First-principles data

DFT (r2SCAN) run on HfO2:(Sc,F) in the polar Pca2₁ phase, 12.5% cation-site Sc and 6.25% anion-site F, stress-free, one quasi-random Hf28Sc4O60F4 cell, single domain, axis 1 the long one and 3 along the polarization as counted from fluorite (remark: not checked against measurements) finished: piezoelectric strain coefficient d33 = -1.2 pm/V, piezoelectric strain coefficient d31 = -3.6 pm/V, piezoelectric strain coefficient d32 = -1.9 pm/V, piezoelectric strain coefficient d15 = -3.7 pm/V, piezoelectric strain coefficient d24 = 5.5 pm/V, d33,f with in-plane substrate clamping, along c = -2.72 pm/V
rev-vdW-DF2 run on CCHCO* → CHC* + CO* on Ir(111) (remark: not checked against measurements) finished: reaction energy at infinite separation of the adsorbed species = -0.43 eV